Calculated properties

At the ωB97M-V/SMD//B3LYP-D4 level, the aqueous cleavage of the Si-O bond of SiH3-OSiH3 (a cluster model of hydrogen silsesquioxane) by acid hydrolysis with H3O⁺ (with 3 extra explicit water molecules and 1 M etchant, via an associative route) (remark: this method missed its lab check; the change with temperature is unreliable; probably too high, as the hydronium must stay beside the bond) shows a largest free energy barrier at 80 °C measured from the reactants or any preceding minimum of 82.6 kJ mol⁻¹, a log10 of the per-bond transition state theory rate in s⁻¹ at 80 °C in 1 M etchant of 0.7, a largest free energy barrier at 160 °C measured from the reactants or any preceding minimum of 97.4 kJ mol⁻¹ and a log10 of the per-bond transition state theory rate in s⁻¹ at 160 °C in 1 M etchant of 1.2.
At the ωB97M-V/SMD//B3LYP-D4 level, Si(OSiH3)(CH3)2–OSiH3 + H3PO4 (aqueous Si–O cleavage, low-k organosilicate cluster model) (3 additional explicit water molecules, 1 M etchant, direct pathway without adduct formation) (remark: this method missed its lab check; the change with temperature is unreliable) shows a largest free energy barrier at 80 °C measured from the reactants or any preceding minimum of 105.8 kJ mol⁻¹, a log10 of the per-bond transition state theory rate in s⁻¹ at 80 °C in 1 M etchant of -2.8, a largest free energy barrier at 160 °C measured from the reactants or any preceding minimum of 122.9 kJ mol⁻¹ and a log10 of the per-bond transition state theory rate in s⁻¹ at 160 °C in 1 M etchant of -1.9.
According to ωB97M-V/SMD//B3LYP-D4, the aqueous cleavage of the Si-N bond of Si(OH)3-N(SiH3)2 (a cluster model of silicon nitride) by HO2⁻ (keeping its O-O bond) (3 further explicit waters, etchant at 1 mol/L, associative path) (remark: this method missed its lab check; the change with temperature is unreliable; ωB97M-V's Si-N barriers are far below those from measured etch rates) has a largest free energy barrier at 80 °C measured from the reactants or any preceding minimum of 69.6 kJ mol⁻¹ and a log10 of the per-bond transition state theory rate in s⁻¹ at 80 °C in 1 M etchant of 2.6.
At the ωB97M-V/SMD//B3LYP-D4 level, aqueous-phase Si–O bond cleavage by H2O in the Si(OH)3-OGe(OH)3 model cluster for the oxide of SiGe (associative reaction in pure water with 3 more waters included explicitly) (remark: this method missed its lab check; the change with temperature is unreliable) shows a largest free energy barrier at 80 °C measured from the reactants or any preceding minimum of 92.0 kJ mol⁻¹, a per-bond log10 TST rate (rate in s⁻¹) in water alone at T = 80 °C of -0.7, a largest free energy barrier at 160 °C measured from the reactants or any preceding minimum of 110.3 kJ mol⁻¹ and a per-bond log10 TST rate (rate in s⁻¹) in water alone at T = 160 °C of -0.3.
At the ωB97M-V/SMD//B3LYP-D4 level, the aqueous oxidation of the Si-Si bond of Si(OSiH3)2(SiH3)-SiH3 (a cluster model of silicon under its native oxide) by peracetic acid (1 M etchant, +3 explicit H2O, multi-step oxidation) (remark: this method missed its lab check; the change with temperature is unreliable) shows a largest free energy barrier at 80 °C measured from the reactants or any preceding minimum of 100.3 kJ mol⁻¹ and a log10 of the per-bond transition state theory rate in s⁻¹ at 80 °C in 1 M etchant of -2.0.
According to ωB97M-V/SMD//B3LYP-D4, the splitting of the silicon model compound SiHF2-SiH3 at the Si-Si bond by HF in water (with 3 extra explicit water molecules and 1 M etchant, via an associative route) (remark: this method missed its lab check; the change with temperature is unreliable) has a largest free energy barrier at 80 °C measured from the reactants or any preceding minimum of 84.4 kJ mol⁻¹ and a log10 of the per-bond transition state theory rate in s⁻¹ at 80 °C in 1 M etchant of 0.4.
According to ωB97M-V/SMD//B3LYP-D4, the aqueous cleavage of the Si-O bond of Si(CH3)(OH)2-OSiH3 (a cluster model of a low-k organosilicate) by water (helped by F⁻) (with 3 extra explicit water molecules and 1 M etchant, via an associative route) (remark: this method missed its lab check; the change with temperature is unreliable; a lower path may exist) has a largest free energy barrier at 80 °C measured from the reactants or any preceding minimum of 113.0 kJ mol⁻¹ and a log10 of the per-bond transition state theory rate in s⁻¹ at 80 °C in 1 M etchant of -3.8.
According to ωB97M-V/SMD//B3LYP-D4, the aqueous cleavage of the Ti-N bond of Ti(NH2)3-NHTi(NH2)3 (a cluster model of a nitrogen-rich nitride of Ti) by HO2⁻ (keeping its O-O bond) (3 additional explicit water molecules, 1 M etchant, direct pathway without adduct formation) (remark: this method missed its lab check; the change with temperature is unreliable; the metal has fewer neighbors than in many solids, so may react far more easily than its film; the metal may hold too few waters; ωB97M-V's barriers on metals are below measured ones; forms with a further bridge, which can be much lower, were left out) has a largest free energy barrier at 80 °C measured from the reactants or any preceding minimum of 28.6 kJ mol⁻¹ and a log10 of the per-bond transition state theory rate in s⁻¹ at 80 °C in 1 M etchant of 8.6.